{"compound": "clean 4H-SiC (11-20)", "system": "C atom (in C2H5; bonded to 2 H and C, and to Si of the surface) of reacted ZnEt2 (split into C2H5Zn (on C and Si) and C2H5 (on Si)), adsorbate coverage of 0.93 per nm²", "method": "r²SCAN on r²SCAN+rVV10 geometries", "remark": "other products may be lower", "ground-state partial charge on C from Bader analysis [e]": -0.69, "Bader charge on core-ionised C, counting the hole's positive charge [e]": -1.37, "adsorbate Bader electron gain in the core-hole state (overstates charge transfer)": 0.25}
{"compound": "(0001) surface of β-Si3N4 with NH2 and NH coverages of 6.0 and 6.0 nm⁻²", "system": "C atom (in a molecule with no bond to the surface; bonded to 3 H and Hf) of intact adsorbed Hf(MeCp)2Me(OMe), adsorbate coverage of 0.67 per nm²", "method": "r²SCAN on r²SCAN+rVV10 geometries", "ground-state partial charge on C from Bader analysis [e]": -0.43, "Bader charge on core-ionised C, counting the hole's positive charge [e]": -1.21, "adsorbate Bader electron gain in the core-hole state (overstates charge transfer)": 0.05}
{"compound": "hydroxylated monoclinic HfO2(-111), with 2.3 terminal OH and 2.3 bridging OH per nm²", "system": "C atom (bonded to 3 H and Si) of intact adsorbed SiMeCl3, coverage 0.76 per nm²", "method": "r²SCAN on r²SCAN+rVV10 geometries", "remark": "at best metastable, as a reacted form is lower", "ground-state partial charge on C from Bader analysis [e]": -0.78, "Bader charge on core-ionised C, counting the hole's positive charge [e]": -1.43, "adsorbate Bader electron gain in the core-hole state (overstates charge transfer)": 0.13}
{"compound": "Ru(0001) surface with a monolayer of hydrogen adsorbed at fcc hollow sites", "system": "C atom (bonded to 3 H and C; one of 6 alike) of intact adsorbed SiH2(NHtBu)2, adsorbate coverage of 0.63 per nm²", "method": "r²SCAN on r²SCAN+rVV10 geometries", "remark": "at best metastable, as a reacted form is lower", "ground-state partial charge on C from Bader analysis [e]": 0.04, "spread of initial-state C 1s binding-energy shifts over like sites (maximum minus minimum) [eV]": 0.16}
{"compound": "adsorbate-free Mo (110) facet", "system": "C atom (in C14H20HfO; bonded to 2 C and Hf, and to Mo of the surface) of reacted Hf(MeCp)2Me(OMe) (rearranged), adsorbate coverage of 0.65 per nm²", "method": "r²SCAN on r²SCAN+rVV10 geometries", "remark": "other products may be lower", "ground-state partial charge on C from Bader analysis [e]": -0.53, "Bader charge on core-ionised C, counting the hole's positive charge [e]": -1.26, "adsorbate Bader electron gain in the core-hole state (overstates charge transfer)": 0.90}
{"compound": "adsorbate-free Cu (100) facet", "system": "C atom (in C5H5; bonded to H and 2 C, and to Cu of the surface; one of 4 alike) of reacted MgCp2 (split into C5H5Mg (on Cu) and C5H5 (on Cu)), adsorbate coverage of 0.99 per nm²", "method": "r²SCAN on r²SCAN+rVV10 geometries", "remark": "other products may be lower", "ground-state partial charge on C from Bader analysis [e]": -0.18, "Bader charge on core-ionised C, counting the hole's positive charge [e]": -1.26, "adsorbate Bader electron gain in the core-hole state (overstates charge transfer)": 0.68}
{"compound": "hydroxylated (0001) surface of hexagonal La2O3 with 10.0 OH groups per nm²", "system": "C atom (in C6H16N2Zr; bonded to 3 H and N; one of 2 alike) of the adsorbed product of the step O-H* + O-Zr(NEtMe)3* → (O)2Zr(NEtMe)2* + HNEtMe (earlier: Zr(NEtMe)4 binds at O-H and loses NEtMe as HNEtMe), adsorbate coverage of 0.83 per nm²", "method": "r²SCAN on r²SCAN+rVV10 geometries", "remark": "one of several forms of this termination; the surface is metastable, as it has a lower form; the product may have lower forms", "ground-state partial charge on C from Bader analysis [e]": 0.38, "spread of initial-state C 1s binding-energy shifts over like sites (maximum minus minimum) [eV]": 0.19}
{"compound": "adsorbate-free Ti (0001) facet", "system": "C atom (in C5HF4O2; bonded to 2 F and C; one of 2 alike) of reacted hexafluoroacetylacetone (enol) (split into C5HF4O2 (on Ti), 2 × F (on Ti) and H (on Ti)), adsorbate coverage of 0.84 per nm²", "method": "r²SCAN on r²SCAN+rVV10 geometries", "remark": "other products may be lower", "ground-state partial charge on C from Bader analysis [e]": 1.05, "Bader charge on core-ionised C, counting the hole's positive charge [e]": 0.21, "adsorbate Bader electron gain in the core-hole state (overstates charge transfer)": 0.69, "spread of initial-state C 1s binding-energy shifts over like sites (maximum minus minimum) [eV]": 0.18}
{"compound": "clean TiN(100)", "system": "C atom (bonded to N and 4 Ti of the surface) of reacted CF (split into C (on N and Ti) and F (on Ti)), adsorbate coverage of 0.86 per nm²", "method": "r²SCAN on r²SCAN+rVV10 geometries", "remark": "other products may be lower", "ground-state partial charge on C from Bader analysis [e]": -0.21, "Bader charge on core-ionised C, counting the hole's positive charge [e]": -0.81, "adsorbate Bader electron gain in the core-hole state (overstates charge transfer)": 1.60}
{"compound": "bare MgO(100)", "system": "C atom (bonded to O and Mo; one of 5 alike) of intact adsorbed Mo(CO)6, coverage 0.71 per nm²", "method": "r²SCAN on r²SCAN+rVV10 geometries", "remark": "a bond of the surface opens; less sure, as electrons probably drifted into a level that the hole pulls down", "Bader charge on core-ionised C, counting the hole's positive charge [e]": 0.21, "adsorbate Bader electron gain in the core-hole state (overstates charge transfer)": 0.15}
{"compound": "a-Ta2O5 (4.7 OH/nm²)", "system": "C atom (in CH3Al; bonded to 3 H and Al) of the adsorbed product of the step O-H* + O-AlMe2* → (O)2AlMe* + CH4 (earlier: AlMe3 monomer binds at O-H and loses Me as CH4), adsorbate coverage of 0.79 per nm²", "method": "r²SCAN on r²SCAN+rVV10 geometries", "remark": "one small patch, and a learned potential made the glass; the surface is metastable, as it has a lower form; the product may have lower forms", "ground-state partial charge on C from Bader analysis [e]": -0.72, "Bader charge on core-ionised C, counting the hole's positive charge [e]": -1.38, "adsorbate Bader electron gain in the core-hole state (overstates charge transfer)": 0.12}
{"compound": "bare Si0.5Ge0.5(100) in the p(2×2) buckled-dimer reconstruction", "system": "C atom (bonded to 3 C) of intact adsorbed Ru(EtCp)2, adsorbate coverage of 0.82 per nm²", "method": "r²SCAN on r²SCAN+rVV10 geometries", "remark": "one random arrangement of the alloy; partly dissociated, with a bond stretched by over 18%", "ground-state partial charge on C from Bader analysis [e]": 0.08}
{"compound": "Co (cobalt metal)", "space_group": "P63/mmc, no. 194", "system": "C diffusing interstitially, ferromagnetic state, highest-energy saddle for three-dimensional migration, C–Co coordination number 4", "method": "RPBE", "q_Bader(C) [e]": -0.74, "V_Bader(C) [Å³]": 7.8, "μ(C) [μB]": 0.10, "total magnetic moment change ΔM with respect to the pristine host [μB]": -2.9}
{"compound": "excess carbon atom in a-Ta50C25N25", "system": "in one cell, at the highest saddle of the easiest endless path, with nearby atoms C 1.48, Ta 2.05, Ta 2.08, Ta 2.15 Å away", "method": "DFT (r2SCAN)", "remark": "a learned potential made the glass", "Bader atomic charge q(C) [e]": -1.12, "approx. partial volume V_C [Å³]": 9.2, "maximum host-atom displacement d_max (found for carbon) [angstrom]": 1.37}
{"compound": "bare amorphous Al2O3 substrate", "system": "C atom (bonded to 3 H, and to Al of the surface) of intact adsorbed GaMe3, adsorbate coverage of 0.90 per nm²", "method": "r²SCAN on r²SCAN+rVV10 geometries", "remark": "one small patch, and a learned potential made the glass; partly dissociated, with a bond stretched by over 18%; at best metastable, as a reacted form is lower", "ground-state partial charge on C from Bader analysis [e]": -0.75, "Bader charge on core-ionised C, counting the hole's positive charge [e]": -1.35, "adsorbate Bader electron gain in the core-hole state (overstates charge transfer)": 0.14}
{"compound": "clean, distorted cubic TaN(100) surface", "system": "C atom (bonded to 3 C) of intact adsorbed Ru(EtCp)2, adsorbate coverage of 0.65 per nm²", "method": "r²SCAN on r²SCAN+rVV10 geometries", "remark": "the thin slab distorts; the surface is metastable, as it has a lower form; a lower magnetic state wasn't used; partly dissociated, with a bond stretched by over 18%; a bond of the surface opens", "ground-state partial charge on C from Bader analysis [e]": 0.01, "Bader charge on core-ionised C, counting the hole's positive charge [e]": -1.23, "adsorbate Bader electron gain in the core-hole state (overstates charge transfer)": 0.90}
{"compound": "hydroxylated ZnO(10-10) surface of wurtzite with 3.0 terminal OH, 3.0 bridging OH and 3.0 H2O molecules per nm²", "system": "C atom (in C6H18N3Zr; bonded to 3 H and N; one of 6 alike) of the adsorbed product of the step O-H* + Zr(NMe2)4 → O-Zr(NMe2)3* + HNMe2, adsorbate coverage of 0.75 per nm²", "method": "r²SCAN on r²SCAN+rVV10 geometries", "remark": "the product may have lower forms", "ground-state partial charge on C from Bader analysis [e]": 0.43, "Bader charge on core-ionised C, counting the hole's positive charge [e]": -0.76, "adsorbate Bader electron gain in the core-hole state (overstates charge transfer)": 0.08, "spread of initial-state C 1s binding-energy shifts over like sites (maximum minus minimum) [eV]": 0.45}
{"compound": "adsorbate-free Al (111) facet", "system": "C atom (in C5H5; bonded to H and 2 C, and to Al of the surface) of the adsorbed product of the step CoCp2 → Co(C5H5)* + C5H5*, adsorbate coverage of 0.91 per nm²", "method": "r²SCAN on r²SCAN+rVV10 geometries", "remark": "the product may have lower forms", "ground-state partial charge on C from Bader analysis [e]": -0.40, "Bader charge on core-ionised C, counting the hole's positive charge [e]": -1.36, "adsorbate Bader electron gain in the core-hole state (overstates charge transfer)": 0.55}
{"compound": "bare Ge(100), with buckled dimers (p(2×2))", "system": "C atom (in C8H13Pt; bonded to 3 H and Pt; one of 2 alike) of reacted Pt(MeCp)Me3 (split into C8H13Pt (on Ge) and CH3 (on Ge)), coverage 0.78 per nm²", "method": "r²SCAN on r²SCAN+rVV10 geometries", "remark": "other products may be lower", "ground-state partial charge on C from Bader analysis [e]": -0.17, "Bader charge on core-ionised C, counting the hole's positive charge [e]": -1.07, "adsorbate Bader electron gain in the core-hole state (overstates charge transfer)": 0.22, "spread of initial-state C 1s binding-energy shifts over like sites (maximum minus minimum) [eV]": 0.10}
{"compound": "clean GaN(10-10)", "system": "C atom (bonded to 3 H and Si; one of 3 alike) of intact adsorbed SiMe3Cl, adsorbate coverage of 1.01 per nm²", "method": "r²SCAN on r²SCAN+rVV10 geometries", "remark": "at best metastable, as a reacted form is lower", "ground-state partial charge on C from Bader analysis [e]": -0.83, "Bader charge on core-ionised C, counting the hole's positive charge [e]": -1.44, "adsorbate Bader electron gain in the core-hole state (overstates charge transfer)": 0.10, "spread of initial-state C 1s binding-energy shifts over like sites (maximum minus minimum) [eV]": 0.31}
{"compound": "(2×2)-O_fcc/Pt(111) at θ_O = 0.25", "system": "C atom (in C9H15Pt; bonded to 3 H and Pt; 4.4 Å above the adsorbate-free surface's top heavy atom; one of 2 alike) of the adsorbed product of the step Pt(MeCp)Me3 → C9H15Pt* + H* (Pt(MeCp)Me3 dissociates at a C-H bond of the ring's methyl), adsorbate coverage of 0.94 per nm²", "method": "r²SCAN on r²SCAN+rVV10 geometries", "remark": "the program warned about the relaxation's electronic state; the product may have lower forms", "ground-state partial charge on C from Bader analysis [e]": -0.10, "spread of initial-state C 1s binding-energy shifts over like sites (maximum minus minimum) [eV]": 0.14}
{"compound": "bare bixbyite Y2O3(111)", "system": "C atom (in CH3O; bonded to 3 H and O) of reacted MeOH (split into CH3O (on Y) and H (on O)), coverage 0.52 per nm²", "method": "r²SCAN on r²SCAN+rVV10 geometries", "remark": "other products may be lower", "ground-state partial charge on C from Bader analysis [e]": 0.57, "Bader charge on core-ionised C, counting the hole's positive charge [e]": -0.57, "adsorbate Bader electron gain in the core-hole state (overstates charge transfer)": 0.16}
{"compound": "α-cristobalite SiO2(101) with 2.4 OSiMe3 and 2.4 OH per nm²", "system": "C atom (in a molecule with no bond to the surface; bonded to 3 H and C; one of 6 alike) of intact adsorbed Mo(NtBu)2(NMe2)2, coverage 0.61 per nm²", "method": "r²SCAN on r²SCAN+rVV10 geometries", "remark": "one of several forms of this termination", "ground-state partial charge on C from Bader analysis [e]": 0.11, "Bader charge on core-ionised C, counting the hole's positive charge [e]": -1.07, "adsorbate Bader electron gain in the core-hole state (overstates charge transfer)": 0.04, "spread of initial-state C 1s binding-energy shifts over like sites (maximum minus minimum) [eV]": 0.25}
{"compound": "bare W(110)", "system": "C atom (bonded to H, 2 C and Mo, and to W of the surface; C-C 1.43 Å, C-Mo 2.26 Å, C-surface W 2.45 Å) of intact adsorbed Mo(C6H6)2, coverage 0.88 per nm²", "method": "r²SCAN on r²SCAN+rVV10 geometries", "remark": "partly dissociated, with a bond stretched by over 18%", "ground-state partial charge on C from Bader analysis [e]": -0.35, "Bader charge on core-ionised C, counting the hole's positive charge [e]": -1.33, "adsorbate Bader electron gain in the core-hole state (overstates charge transfer)": 0.84}
{"compound": "clean In0.5Ga0.5As(110)", "system": "C atom (bonded to 3 H and N; one of 4 alike) of intact adsorbed SiMe2(NMe2)2, adsorbate coverage of 0.69 per nm²", "method": "r²SCAN on r²SCAN+rVV10 geometries", "remark": "the alloy is an ordered stand-in", "ground-state partial charge on C from Bader analysis [e]": 0.32, "Bader charge on core-ionised C, counting the hole's positive charge [e]": -0.74, "adsorbate Bader electron gain in the core-hole state (overstates charge transfer)": 0.12, "spread of initial-state C 1s binding-energy shifts over like sites (maximum minus minimum) [eV]": 0.37}
{"compound": "hydroxylated m-ZrO2(-111) slab with 4.5 bridge-bonded OH per nm² of surface", "system": "C atom (bonded to 3 H and N; one of 3 alike) of intact adsorbed NMe3, adsorbate coverage of 0.75 per nm²", "method": "r²SCAN on r²SCAN+rVV10 geometries", "ground-state partial charge on C from Bader analysis [e]": 0.27, "Bader charge on core-ionised C, counting the hole's positive charge [e]": -0.79, "adsorbate Bader electron gain in the core-hole state (overstates charge transfer)": 0.11, "spread of initial-state C 1s binding-energy shifts over like sites (maximum minus minimum) [eV]": 0.30}
{"compound": "bare NiAl(110)", "system": "C atom (in a molecule with no bond to the surface; bonded to 3 H and N; C-N 1.45 Å; one of 2 alike) of intact adsorbed Ta(NMe2)5, coverage 1.08 per nm²", "method": "r²SCAN on r²SCAN+rVV10 geometries", "ground-state partial charge on C from Bader analysis [e]": 0.38}
{"compound": "Si(100)-(2×1) with the dangling bond of every dimer atom saturated by one F", "system": "C atom (in C9H17HfN2; bonded to 3 H and N; one of 4 alike) of reacted HfCp(NMe2)3 (split into C9H17FHfN2 (with F from the slab, with no bond to the surface) and C2H6N (on Si)), adsorbate coverage of 0.85 per nm²", "method": "r²SCAN on r²SCAN+rVV10 geometries", "remark": "other products may be lower", "ground-state partial charge on C from Bader analysis [e]": 0.37, "Bader charge on core-ionised C, counting the hole's positive charge [e]": -0.74, "adsorbate Bader electron gain in the core-hole state (overstates charge transfer)": 0.11, "spread of initial-state C 1s binding-energy shifts over like sites (maximum minus minimum) [eV]": 0.20}
{"compound": "hydroxylated anatase TiO2(001), with 4.7 terminal OH per nm²", "system": "C atom (in C7H18NSi, which has no bond to the surface; bonded to 3 H and Si; C-Si 1.85 Å; one of 2 alike) of reacted trimethyl(pyrrolidino)silane (turned into C7H18NSi (with H from the slab, with no bond to the surface)), coverage 0.78 per nm²", "method": "r²SCAN on r²SCAN+rVV10 geometries", "remark": "the real surface's full reconstruction is left out; other products may be lower", "ground-state partial charge on C from Bader analysis [e]": -0.79, "Bader charge on core-ionised C, counting the hole's positive charge [e]": -1.44, "adsorbate Bader electron gain in the core-hole state (overstates charge transfer)": 0.06}
{"compound": "clean GaAs(110)", "system": "C atom (bonded to 3 F and C; C-F 1.33 to 1.36 Å, C-C 1.53 Å) of intact adsorbed hexafluoroacetylacetone (enol), adsorbate coverage of 0.74 per nm²", "method": "r²SCAN on r²SCAN+rVV10 geometries", "ground-state partial charge on C from Bader analysis [e]": 1.85}
{"compound": "2H-MoS2", "space_group": "P63/mmc", "system": "C on S's site next to Cl on S's site, 2H polytype, at the measured lattice, charge +1, atom: C with 3 Mo at 2.01 Å, part of the defect", "method": "DFT (r2SCAN)", "ground-state q_Bader(C) [e]": -0.90}
{"compound": "bare C54-phase TiSi2(001)", "system": "C atom (in C3CoO3; bonded to O and Co, and to Si and Ti of the surface) of reacted Co(CO)3(NO) (split into C3CoO3 (on Si and Ti), N (on Si and Ti) and O (on Si and Ti)), adsorbate coverage of 0.64 per nm²", "method": "r²SCAN on r²SCAN+rVV10 geometries", "remark": "the thin slab distorts; the surface is metastable, as it has a lower form; other products may be lower", "ground-state partial charge on C from Bader analysis [e]": 0.18, "Bader charge on core-ionised C, counting the hole's positive charge [e]": -0.45, "adsorbate Bader electron gain in the core-hole state (overstates charge transfer)": 1.01}